Calculated properties

DFT-HSE06 gives Re substituting for Nb (7-fold site) in Nb5Se4 (space group I4/m) (1 in 15) an average DOS within approximately ±0.4 eV of the Fermi level of 0.412 states/eV per atom.
DFT (LDA) predicts that a neutral selenium-on-tellurium antisite (site 2 of 2) in trigonal ordered PtSSe0.6Te0.4 (space group P3m1) (45-site supercell) has an average DOS within approximately ±0.4 eV of the Fermi level of 0.284 states/eV per atom.
DFT-r2SCAN gives the neutral tin vacancy in tetragonal Mg2SnTi (space group P4/mmm) (32-site supercell) an average DOS within approximately ±0.4 eV of the Fermi level of 0.615 states/eV per atom.
r2SCAN+SOC gives the neutral vanadium vacancy in tetragonal Al2NbV (space group P4/mmm) (32-site supercell) an average DOS within approximately ±0.4 eV of the Fermi level of 0.577 states/eV per atom.